Calculated properties

formula	space group	method	theoretical energy gap [eV]	measured
ThZrSe6	Pm	HSE06+D3	1.4	-
CdTi(BO3)2	R-3, rhombohedral	r2SCAN+rVV10	3.2	-
scheelite-type yttrium orthovanadate	-	HSE06 hybrid DFT	4.4	YVO4 (I41/amd): band gap = 3.8 eV
cesium silver antimony chloride double perovskite	-	DD-RSH-CAM with spin-orbit coupling	3.2	-
intermetallic CsAu4	P63/mmc, hexagonal	r2SCAN+rVV10	0.0	-
scandium zirconium rhenium telluride (Sc3Zr3ReTe2)	P-62m, hexagonal	r2SCAN meta-GGA	0.0	-
cesium lutetium sulfide (CsLuS2)	P63/mmc, hexagonal	HSE06 hybrid DFT	3.1	-
intermetallic PtAuSn2	P-3m1, trigonal	r2SCAN meta-GGA	0.0	-